Q: What does LAK on r²SCAN geometries give for an O atom (bonded to 3 Ga; 2.46 Å from the defect) at interstitial H (charge -1; as a hydroxyl; nearest metals Ga at 2.3 Å, Ga at 2.4 Å, Ga at 2.6 Å, Ga at 3.0 Å and In at 3.3 Å) in amorphous In-Ga-O with In:Ga = 1:2 (remark: such values missed their lab check; a learned potential made the glass; metals trap two of the electrons, and in HSE06 such forms are almost never as stable as charge +1)?
A: The ¹⁷O quadrupolar coupling constant C_Q is 6.37 MHz.

Task: estimate the LAK on r²SCAN geometries result for an O atom (bonded to 3 Ga; 2.95 Å from the defect) at an O vacancy holding one H (charge -1; as H on metal; the missing O was bonded to 1 In, 1 Ga and 1 Zn; nearest metals Zn at 2.2 Å, Ga at 2.2 Å, In at 2.5 Å, Ga at 2.8 Å and Zn at 3.1 Å) in a-InGaZnO (In:Ga:Zn = 1:4:1) (remark: such values missed their lab check; a learned potential made the glass; it may ionize in a larger cell; metals trap two of the electrons, and in HSE06 such forms are almost never as stable as charge +1; the sign means little, as η is near 1).
Answer: ¹⁷O quadrupolar coupling constant C_Q 3.62 MHz

Q: What does HSE06 on r²SCAN geometries give for an O atom (bonded to 2 Ga and 1 Zn; 3.77 Å from the defect) at interstitial H (charge -1; as a hydroxyl; nearest metals Zn at 2.3 Å, Ga at 2.4 Å, Ga at 2.5 Å, Zn at 2.6 Å and Ga at 3.3 Å) in amorphous Ga-Zn-O with Ga:Zn = 2:1 (remark: such values missed their lab check; a learned potential made the glass; it may ionize in a larger cell; metals trap two of the electrons)?
A: The ¹⁷O quadrupolar coupling constant C_Q is 5.18 MHz.

Task: estimate the HSE06 on r²SCAN geometries result for an O atom (bonded to 2 Ga and 1 Zn; 1.81 Å from the defect) at interstitial H (charge -1; as a hydroxyl; nearest metals Ga at 2.3 Å, Zn at 2.4 Å, Ga at 2.6 Å, Ga at 3.1 Å and Zn at 3.2 Å) in amorphous Ga-Zn oxide (Ga:Zn = 5:1) (remark: such values missed their lab check; a learned potential made the glass; metals trap two of the electrons).
Answer: ¹⁷O quadrupolar coupling constant C_Q 4.00 MHz

Task: estimate the HSE06 on r²SCAN geometries result for an O atom (neighbours Zn at 1.92 Å (which has 4 O), Zn at 1.96 Å (3 O), Zn at 1.98 Å (3 O), In at 2.20 Å (5 O); 2.82 Å from the defect) at an O vacancy holding two H (charge 0; as two H on metals; the missing O was bonded to 1 Ga and 2 Zn; nearest metals Ga at 1.9 Å, Zn at 1.9 Å, Zn at 2.1 Å, Zn at 3.1 Å and Ga at 3.3 Å) in a-InGaZnO (In:Ga:Zn = 1:1:2) (remark: such values missed their lab check; a learned potential made the glass).
Answer: ¹⁷O quadrupolar coupling constant C_Q -2.87 MHz and η_Q 0.52

Task: estimate the LAK on r²SCAN geometries result for an O atom (bonded to 2 In and 2 Ga at 1.87 to 2.41 Å) in amorphous In-Ga-Zn oxide (In:Ga:Zn = 2:3:1) (defect-free, quenched sample 5) (remark: such values missed their lab check; a learned potential made the glass; the sign means little, as η is near 1).
Answer: ¹⁷O quadrupolar coupling constant C_Q 2.55 MHz

Task: estimate the r2SCAN result for an O atom (bonded to 1 In and 2 Ga; 2.15 Å from the defect) at interstitial H (charge +1; as a hydroxyl; nearest metals In at 2.5 Å, In at 2.5 Å, In at 2.6 Å, In at 3.1 Å and Ga at 3.3 Å) in a-InGaZnO (In:Ga:Zn = 3:2:1) (remark: such values missed their lab check; a learned potential made the glass; the sign means little, as η is near 1).
Answer: ¹⁷O quadrupolar coupling constant C_Q 4.69 MHz and η_Q 0.92

Q: What does LAK on r²SCAN geometries give for an O atom (bonded to 1 In and 3 Zn; 3.36 Å from the defect) at an O vacancy holding two H (charge 0; as two H on metals; the missing O was bonded to 2 In and 2 Zn; nearest metals Zn at 2.1 Å, Zn at 2.1 Å, In at 2.2 Å, In at 2.8 Å and Zn at 3.2 Å) in amorphous In-Zn oxide (In:Zn = 1:5) (remark: such values missed their lab check; a learned potential made the glass)?
A: The ¹⁷O quadrupolar coupling constant C_Q is 2.15 MHz.